First-principles data

crystal, space group, case, functional, computed direct band gap [eV]
trigonal HfSiC2, P3m1, -, HSE03, 1.774
trigonal Ge2As2Te5, P-3m1, "(0001) plane strained biaxially by +4.5%, remaining dimensions unchanged", HSE06@PBE, 0.714
monoclinic Sr2SeSO2, Cc, (001)-plane biaxial strain: +3%, PBE, 1.429
trigonal Ba3Si6N2O12, P-3, uniaxial [1-100] strain of +2%, HSE06@PBE, 6.536